Formula	Space group	Case	Functional	Remark	Result
CaCuF6	R-3	neutral Cu vacancy, 32-atom cell, from the pure elements	r2SCAN+D3(BJ)	doubtful: it includes the strain energy of another functional's geometry	energy of formation 8.9 eV
triclinic In5AlP4Sb2	P1, triclinic	P-site As (AsP) (site 2 of 4), 1 in 8	hybrid DFT (HSE06)	-	substitution energy E_sub -0.1 eV
orthorhombic Cu3SbS4	Pmn21, orthorhombic	Cu-site Sn (SnCu) (site 2 of 2), 1 in 12	DFT (LDA)	-	electronic DOS in a window of about ±0.4 eV centered on the Fermi energy 0.399 states/eV per atom
cubic Cu6CrO8	Fm-3m, cubic	neutral interstitial F (F_i), 30-atom cell	hybrid DFT (HSE06)	doubtful	total magnetization of the cell 4.113 Bohr magnetons; maximum site-projected spin moment 2.348 Bohr magnetons
Ta3V3Si2	R32	-	PET-OMat-S (machine-learned potential)	-	E_f -0.3 eV per atom
monoclinic Ti2Al5	C2/m, monoclinic	-	r2SCAN-L	-	electronic DOS in a window of about ±0.2 eV centered on the Fermi energy 0.578 states/eV per atom
ZrTi3Se8	-	neutral Se vacancy (next to 2 Ti and 1 Zr) in a sheet, 36-atom cell	SCAN+rVV10	-	work function φ 5.2 eV
trigonal LiRuF6	P312, trigonal	-	DFT (LDA)	-	maximum site-projected spin moment 1.940 Bohr magnetons